Task: estimate the MGGAC result for a substitutional Ni impurity at the Co site in Nb-Ir-Co compound NbIrCo4 (F-43m) (substitution level 1/16).
Answer: density of states within about 0.4 eV of the Fermi level 0.880 states/eV per atom, spin polarisation near the Fermi level -54.40 %, net spin moment of the cell 28.69 μB and largest spin moment on one atom 1.968 μB

Q: What does r2SCAN give for a substitutional Pd impurity at the Pt site in Pt-Au compound PtAu3 (P-6m2) (substitution level 1/9) (remark: doubtful)?
A: The density of states within about 0.4 eV of the Fermi level is 0.406 states/eV per atom.

Q: What does r2SCAN give for the (110) surface plane of Mg-Au-Al compound MgAu8Al2 (C2/m) (7.7 Å slab) (remark: doubtful: it includes the strain energy of another functional's geometry)?
A: The surface energy is 1.0 J/m².

Q: What does PBEsol+DMFT give for the Fe-Ga compound FeGa (R-3m)?
A: The largest lasting moment of a d shell in the paramagnet is 1.641 μB and the largest instantaneous moment of a d shell is 2.244 μB.

Q: What does LDA give for the (11-20) surface plane of indium tin antimonide InSnSb (R3m) (8.5 Å slab)?
A: The density of states within about 0.2 eV of the Fermi level is 0.309 states/eV per atom.

Q: What does HSE06 give for the (0001) surface plane of Ni-Fe compound Ni3Fe (P63/mmc) (6.0 Å slab) (remark: doubtful: it includes the strain energy of another functional's geometry)?
A: The surface energy is 1.8 J/m².

Task: estimate the AM05 result for the scandium palladium aluminum silicide Sc3PdAl3Si2 (P31m).
Answer: density of states within about 0.4 eV of the Fermi level 0.433 states/eV per atom

Task: estimate the PBEsol result for a substitutional Si impurity at the Ge site (3-fold site) in lanthanum cobalt germanide La3Co2Ge4 (C2/m) (substitution level 1/12).
Answer: density of states within about 0.4 eV of the Fermi level 0.653 states/eV per atom

Q: What does PBEsol give for a substitutional Ga impurity at the Si site (4-fold site) in cerium silicide Ce2Si7 (Cmmm) (substitution level 1/28)?
A: The density of states within about 0.4 eV of the Fermi level is 1.028 states/eV per atom.

Task: estimate the r2SCAN result for a neutral vacant K site (14-fold site) in potassium copper phosphide K3Cu3P2 (R-3m) (32-atom supercell).
Answer: mean outward shift of the defect site's first shell of neighbours -0.129 Å and largest shift of a host atom 0.654 Å

Q: What does r2SCAN give for a substitutional Ni impurity at the Mg site in cubic GeMg2 (substitution level 1/32) (remark: doubtful: the moment doesn't fit the electron count, so bands are partly filled on this k-mesh)?
A: The computed gap between filled and empty levels is 0.000 eV.

Q: What does PBEsol give for a substitutional Ti impurity at the Nb site (site 2 of 2) in zirconium niobium molybdenum nitride Zr3Nb2MoN6 (P3m1) (substitution level 1/8)?
A: The substitution energy is -0.9 eV.

Q: What does r2SCAN+D3(BJ)-ATM give for Sb substituting for Se in Rb2Cd2OSe2 (C2/m) (1 in 8) (remark: doubtful)?
A: The net spin moment of the cell is 0.333 μB and the largest spin moment on one atom is 0.103 μB.

Q: What does LDA give for ordered GaSe0.75S0.25 (Pmc21)?
A: The computed smallest direct gap is 0.978 eV.

Task: estimate the r2SCAN result for a substitutional Lu impurity at the Sc site in Sc-Ru-Al-Sn compound Sc3RuAl3Sn2 (P-62m) (substitution level 1/9).
Answer: lattice constant a 6.997 Å, lattice constant c 4.199 Å, mean distance from the doped site to its 11 nearest neighbours 3.141 Å and change in volume per atom 0.720 %

Q: What does PBEsol give for the (11-20) surface plane of strontium lanthanum zinc silicide SrLaZn2Si2 (P-3m1) (4.2 Å slab)?
A: The density of states within about 0.2 eV of the Fermi level is 0.997 states/eV per atom.

Task: estimate the PBEsol+DMFT result for a substitutional In impurity at the Cu site in η-Cu2OTi4 (substitution level 1/8).
Answer: largest lasting moment of a d shell in the paramagnet 0.451 μB and largest instantaneous moment of a d shell 1.689 μB

Task: estimate the SevenNet-l3i5 (machine-learned potential) result for the zinc rhenium fluoride ZnReF6 (R-3).
Answer: volume 14 Å³ per atom

Task: estimate the PBEsol result for a substitutional Al impurity at the Ga site in Ca-Pt-Ga compound Ca3Pt4Ga4 (I-42m) (substitution level 1/12).
Answer: substitution energy -0.2 eV

Task: estimate the HSE06 result for a neutral vacant Ba site (6-fold site) in barium cadmium antimonide Ba2Cd2Sb3 (C2/m) (28-atom host supercell, chemical potentials taken from the elemental phases) (remark: doubtful: it includes the strain energy of another functional's geometry).
Answer: formation energy 4.2 eV

Q: What does PBEsol give for Ti2Pd2GaSb (I-42d)?
A: The formation energy is -0.6 eV per atom.

Task: estimate the r2SCAN result for a substitutional N impurity at the S site (site 3 of 7) in a sheet of ordered WS1.4Se0.6 (substitution level 1/14) (remark: doubtful).
Answer: work function 5.3 eV

Q: What does HSE03 give for the (101) surface plane of Hf-Al-Pb compound Hf5AlPb2 (I4/mcm) (4.9 Å slab)?
A: The density of states within about 0.2 eV of the Fermi level is 0.827 states/eV per atom.

Task: estimate the SOGGA result for the Ti-V-Co-Ir compound Ti2V4Co5Ir (Imm2) (remark: doubtful: it includes the strain energy of another functional's geometry).
Answer: formation energy -0.2 eV per atom